DFT-PBEsol predicts that Cd substituting for Mn (next to 4 Co and 4 Mn) in Mn2CoAl in F-43m (1 in 16) (remark: doubtful) has a total spin magnetic moment of the cell of 11 μB and a highest spin moment of any atom of 2.480 μB.
r2SCAN+D4 gives a neutral As-site vacancy (VAs) (site 2 of 3) in Al6 As3 Ga1 P4 in R3m, No. 160 (42-atom cell) (remark: doubtful) a total spin magnetic moment of the cell of 1 μB.
DFT-PBEsol gives a Pb-for-Tl substitution (PbTl) (site 1 of 2) in Br6 Ge1 Hg1 Tl2 in R3, No. 146 (1 in 6) (remark: doubtful) a total spin magnetic moment of the cell of 0.108 μB and a highest spin moment of any atom of 0.033 μB.
DFT-PBEsol predicts that a neutral I-site vacancy (VI) (site 1 of 3) in sodium silver iodide Na$_{4}$AgI$_{5}$ in R$\bar{3}$m, No. 166 (30-atom cell) (remark: doubtful: the moment doesn't fit the electron count, so bands are partly filled on this k-mesh) has a total spin magnetic moment of the cell of 0.875 μB and a highest spin moment of any atom of 0.029 μB.
DFT-PBEsol gives a neutral Y-site vacancy (VY) (site 3 of 3) in lanthanum yttrium oxide LaY$_{3}$O$_{6}$ in R3, No. 146 (70-atom cell) a total spin magnetic moment of the cell of 3 μB and a highest spin moment of any atom of 0.422 μB.
DFT-r2SCAN predicts that Ti substituting for In (site 7 of 7) in In7NP3As3 in Imm2 (1 in 14) (remark: doubtful: the moment doesn't fit the electron count, so bands are partly filled on this k-mesh) has a total spin magnetic moment of the cell of 0.875 μB and a highest spin moment of any atom of 0.655 μB.
r2SCAN+D3(BJ) gives a neutral Ga-site vacancy (VGa) (site 1 of 4) in gallium aluminum nitride Ga$_{2}$AlN$_{3}$ in Pm, No. 6 (48-atom cell) a total spin magnetic moment of the cell of 3 μB and a highest spin moment of any atom of 0.608 μB.
r2SCAN+rVV10 predicts that a Zn-for-vanadium substitution ($\mathrm{Zn_{V}}$) in zircon-type lutetium orthovanadate (1 in 6) has a total spin magnetic moment of the cell of 3 μB and a highest spin moment of any atom of 0.565 μB.